- clean Cu2O(111), surface Cu atom (bonded to O, and to I of the adsorbate; 0.6 Å below the adsorbate-free surface's top heavy atom; one of 2 alike) beside reacted SiH2I2 (split into H2ISi (on Cu and O) and I (on Cu)), coverage 0.81 per nm²: r2SCAN on r2SCAN+rVV10 geometries (remark: another termination may be more stable; the surface is metastable, as it has a lower form; includes a rearrangement of the slab; other products may be lower) Cu Bader charge (ground state) 0.40 e, Bader charge on Cu in the core-hole state, including the charge of the hole 0.95 e, full span of initial-state Cu 2p3/2 XPS shifts within the set of like atoms (highest − lowest) 0.33 eV
- tantalum nitride (TaN) in P-62m, copper diffusing interstitially: r2SCAN QTAIM charge of Cu in the ground-state configuration -0.78 e, magnetic moment of Cu in the lowest-energy state 0 Bohr magnetons, defect-induced volume change upon relaxation, lowest-energy state 15.7 Å^3, shortest Cu-N distance in the lowest-energy state 1.94 Å, shortest Cu-Ta distance in the lowest-energy state 2.27 Å